Calculations on the initial uptake of MoO2Cl2 with no inhibitor on bare cubic TaN(100), distorted versus amorphous HfO2 with 6.7 OH per nm² (precursor pressure of 10 Pa) with transition-state theory on optB88-vdW//r2SCAN+rVV10 (no better than guessing on published processes) (remark: r2SCAN+rVV10 missed its lab check on sticking probabilities; first steps on ideal surfaces, not a film's selectivity; one patch of a glass that a learned potential made; this approach missed its lab check on selectivity; uptake on TaN(100) may be too high) yield a log10(rate on TaN(100) / rate on HfO2) at 250 °C of 0.0, a log10(rate on TaN(100) / rate on HfO2) at 400 °C of 0.0 and a log10(rate on TaN(100) / rate on HfO2) at 550 °C of 0.1.
With scalar-relativistic ωB97M-V, we obtain for a two-atom system of uncharged Al and Hg in free space (lowest-energy state found, with respect to the isolated atoms) (remark: not checked against measurements) a potential energy of interaction with the atoms 1.2 Å apart of 54.72 eV, a potential energy of interaction with the atoms 1.3 Å apart of 36.06 eV, a potential energy of interaction with the atoms 1.4 Å apart of 24.02 eV, a potential energy of interaction with the atoms 1.5 Å apart of 16.07 eV, a potential energy of interaction with the atoms 1.6 Å apart of 10.74 eV and a potential energy of interaction with the atoms 1.8 Å apart of 4.665 eV.
With RPBE on r2SCAN+rVV10 geometries, we obtain for single Y atom on unsupported 1H-phase MoS2 monolayer with one Mo atom removed (remark: the same calculation in r2SCAN+rVV10 missed its lab check) a maximum binding energy over all sites, relative to the free atom (positive = bound) of 9.29 eV, a transition-state energy relative to the isolated atom, for passage through the sheet of -6.11 eV, an energy of the lowest-energy site referenced to the adatom on the pristine sheet of -7.50 eV and a saddle-point energy for permeation through the sheet, relative to an adatom on the pristine sheet of -4.31 eV.
With HSE06 on r2SCAN+rVV10 geometries, we obtain for tetragonal (P42/nmc) ZrO2 doped with 6.25 at.% Ce (cation basis) (-1% biaxial strain relative to the polar phase's (111) plane, lowest-energy orientation for this phase, one Zr30Ce2O64 SQS cell) (remark: not checked against measurements) a HOMO energy relative to the polar Pca2_1 film, anion-aligned of -0.20 eV and an E_CBM − E_CBM(polar Pca21 film), aligned at the anions of 0.09 eV.
Calculations on Si(OSiH3)2F-OSiH3 + NH4⁺/F⁻ (aqueous Si–O cleavage, SiO2 cluster model) (associative route in 1 M pre-associated etchant with 3 extra explicit solvent waters) with ωB97M-V/SMD//B3LYP-D4 (remark: this method missed its lab check) yield a free energy of the pre-reaction complex with respect to the isolated reactants at 25 °C of 15.6 kJ/mol, a Gibbs free energy change at 25 °C from the separated reactants to transition state 1 (Si-F bond-forming step) of 24.6 kJ/mol, a G_rel of the 1st intermediate (adduct, T = 25 °C, referenced to separated reactants) of 2.7 kJ/mol, a ΔG of TS2 vs. separated reactants (Si–O formation, 25 °C) of 36.7 kJ/mol, a relative Gibbs energy of the adduct INT2 (25 °C, separated reactants as zero) of 29.6 kJ/mol and a relative free energy of TS3 (3 H transfers, 25 °C, isolated reactants = 0) of 70.7 kJ/mol.
Calculations on the reaction [C2H3O2]* + Ru(dmbd)(CO)3 → [C2H3O2]Ru(dmbd)(CO)2* + CO (Ru(dmbd)(CO)3 = tricarbonyl(2,3-dimethylbutadiene)ruthenium) at a full inhibitor layer of acetic acid (bound by AcOH → C2H3O2* + ½ H2; 7.6 per nm²) on pristine Ru(0001) (1.57 nm² supercell) with optB88-vdW//r2SCAN+rVV10 (remark: not checked against measurements; an unconfirmed saddle) yield a transition-state energy relative to the separated reactants of 1.73 eV and an activation energy Ea referenced to the adsorbed state of 2.30 eV.
Calculations on the reaction Cu(acac)2* → Cu(acac)* + acac* on Al-terminated θ-CuAl2(001) precovered with 5.5 CH3 per nm² (1.83 nm² cell, acac: acetylacetonate) with rev-vdW-DF2 (remark: this method missed its lab check on clean surfaces' barriers; the saddle has no imaginary mode on a rigid slab; the surface itself rearranges; the layer rearranges into a higher form than its reference, and a lower one may exist) yield an energy of the activated complex relative to the reactant in the gas phase of -2.90 eV.
With ωB97X-D3(BJ), we obtain for gaseous ZnMe(tBu) (name: (tert-butyl)(methyl)zinc) a Hirshfeld atomic charge of Zn of 0.48 e, a Hirshfeld charge on the CH₃ ligand of -0.24 e and a total Hirshfeld charge of the C(CH₃)₃ moiety of -0.24 e.
With rev-vdW-DF2, we obtain for Mo(CO)4 adsorbed on Mo(321) a q_ads (Bader) of -3.05 e, a ΔΦ upon adsorption (1 adsorbate per 1.11 nm²) of 0.54 eV and a highest harmonic vibrational frequency of the adsorbate of 1988 1/cm.
With HSE06 on r2SCAN geometries, we obtain for an O atom (bonded to 2 In, 1 Ga and 1 Zn; 3.42 Å from the defect) at an O vacancy (charge +2; the missing O was bonded to 3 In; nearest metals In at 2.3 Å, In at 2.5 Å, In at 2.7 Å, In at 3.2 Å and Ga at 3.5 Å) in amorphous InGaZnO4 (cooled at 270 K/ps) (remark: such values missed their lab check; a learned potential made the glass) a NQCC C_Q for ¹⁷O of -2.31 MHz.
Calculations on tetragonal Mo5Ge3 (space group I4/mcm) (after r2SCAN structural relaxation) with r2SCAN + Boltzmann transport with a constant relaxation time (remark: this method missed its lab check on Hall coefficients for a constant mean free path) yield an ordinary Hall effect (OHE) coefficient in a weak a-axis magnetic field at 295 K (negative for electrons) of -3.63 ×10⁻¹⁰ m³/C, a normal Hall coefficient at 295 K in a weak magnetic field parallel to c (negative for n-type conduction) of 2.80 ×10⁻¹⁰ m³/C and an ordinary RH at 295 K (low-field limit, directional average, negative if electron-like) of -1.49 ×10⁻¹⁰ m³/C.
Calculations on a two-atom system of uncharged He and Kr in free space (collision treated classically, repulsive wall only, lowest state found, as a function of relative translational energy) with scalar-relativistic ωB97M-V (remark: the same calculation in r2SCAN missed its lab check on noble gases' repulsion below 80 eV) yield a diffusion cross section at 100 eV of 1.64 Å², a diffusion cross section at 300 eV of 0.764 Å², a diffusion cross section at 1000 eV of 0.277 Å² and a diffusion cross section at 3000 eV of 0.0969 Å².
Calculations on C5H5 adsorbed on W(110) (surface cell area 1.14 nm²) with rev-vdW-DF2 (remark: not checked against measurements; a forced packing, past saturation) yield an E_form per adsorbate (mean, 4.4 nm⁻², reference states CH4(g), H2(g)) of 4.69 eV.
With RPBE//r2SCAN+rVV10, we obtain for the reaction O-H* + MoO2Cl2 → O-MoO2Cl* + HCl (first ligand exchange) on hydroxylated rutile SnO2(110) with 4.7 terminal OH and 4.7 bridging OH per nm² (1.29 nm² surface cell) (remark: not checked against measurements; sensitive to the slab's thickness) an adsorption energy prior to reaction, negative for binding of 0.43 eV, an overall reaction energy, from separated reactants to separated products of 0.39 eV, a reaction energy ΔE, separated reactants → separated products, at the most favorable site found of 0.38 eV, a ΔE_rxn from the separated reactants to the adsorbed products, prior to desorption of 0.77 eV and an E_des of the gaseous product of -0.38 eV.
With CCSD(T)//ωB97X-D3(BJ), we obtain for gaseous Ge(O)H2 (name: dihydridooxogermanium) an ionization energy without geometry relaxation of 10.26 eV.
Calculations on the reaction SiCl2(CH3)2* → SiCl2CH3* + CH3* on Ir(111) with harmonic transition-state theory on r2SCAN+rVV10//rev-vdW-DF2 (remark: the same calculation in rev-vdW-DF2 missed its lab check on barriers; a lower path, on which other bonds change too, may exist; further bonds break past the saddle) yield a log10(kf/s⁻¹) at 200 °C of 1.0, a log10(kf/s⁻¹) at 300 °C of 2.8, a log10(kf/s⁻¹) at 400 °C of 4.1, a log10 kb (s⁻¹ per site, unit coverages) at 300 °C of -8.0 and a log10 of the reaction probability per gas-surface collision at 300 °C of -7.1.
Calculations on the reaction SiCH3* → CH3* + Si* on Si-terminated IrSi(011) (axes b < a < c) with rev-vdW-DF2 (remark: not checked against measurements) yield a ΔEr (each adsorbed species calculated separately) of -0.09 eV.
Calculations on Ni(acac) adsorbed on Al/Ni-terminated NiAl(110) precovered with 12.8 Al per nm² (0.94 nm² cell, acac: acetylacetonate) with optB88-vdW//rev-vdW-DF2 (remark: the same calculation in rev-vdW-DF2 missed its lab check on clean surfaces; an adsorbed state may be short-lived) yield a formation energy referenced to solid Ni and gas-phase CH4, H2O and H2 of 2.69 eV.
With LDA on r2SCAN+rVV10 geometries, we obtain for a free-standing (112) film of 8 cation layers cut from tetragonal (P42/nmc) Hf0.5Zr0.5O2 (indexed on a 3.6 × 3.6 × 5.2 Å cell, Hf and Zr in alternate planes, with 3 H2O taken up on each face per 37 Å² cell) (remark: not checked against measurements; it may have no barrier to the lower form; only metastable) a relative energy ΔE taking the bulk m-phase (P21/c) and isolated H2O at 0 K as zero of -61.9 meV per cation.
With r2SCAN with HSE06 band edges, we obtain for Fe on Ga's site in beta-Ga2O3 (space group C2/m) (on the 4i site with 6 O neighbours at a mean 2.00 Å) (remark: the carriers may be the host's own; a charge may not be stable; such peaks were too low in GaN; this method missed its lab check on levels) a vertical emission energy for radiative electron capture by the +2 state of 2.76 eV.
With ωB97M-V/SMD//B3LYP-D4, we obtain for the aqueous cleavage of the Ga-P bond of GaCl2(H2O)-PH2 (a cluster model of GaP) by HF (3 further explicit waters, etchant at 1 mol/L, a path on which the metal first binds the new group) (remark: this method missed its lab check; the change with temperature is unreliable; the metal has fewer neighbors than in many solids, so may react far more easily than its film; the metal may hold too few waters; ωB97M-V's barriers on metals are below measured ones) a Δ‡G at 80 °C (greatest increase from the reactants or any preceding local minimum) of 55.7 kJ/mol and a log10 k (Eyring, per bond, k in s⁻¹, 80 °C, 1 M etchant) of 4.6.
With B2GP-PLYP-D3(BJ)//ωB97X-D3(BJ), we obtain for the reaction Sc(OH)2(g) + e⁻ → Sc(OH)(g) + OH⁻(g) (remark: not checked against measurements) a reaction threshold energy from thermochemistry at 0 K of 3.48 eV.
With PBE0-D3(BJ)//ωB97X-D3(BJ), we obtain for electron-induced heterolysis of gas-phase Pt(CO) into the Pt anion and the CO cation (remark: not checked against measurements; includes a large, rough spin-orbit shift) a reaction threshold energy from thermochemistry at 0 K of 15.04 eV.
Calculations on the reaction Ta(C2H5)Br4* + H* → TaBr4* + C2H6* on Al-terminated Al3Ta(110) with harmonic transition-state theory on r2SCAN+rVV10//rev-vdW-DF2 (remark: the same calculation in rev-vdW-DF2 missed its lab check on barriers; a lower minimum lies just before the saddle) yield a log10 k_fwd (s⁻¹ per site, unit coverages) at 200 °C of 8.3, a log10 k_fwd (s⁻¹ per site, unit coverages) at 300 °C of 9.2 and a log10 k_fwd (s⁻¹ per site, unit coverages) at 400 °C of 9.7.